Calculated properties

Ti3N2P2 (P21/m) by GGA-PBEsol -> average first-shell bond length around the Ti site 2.008 Å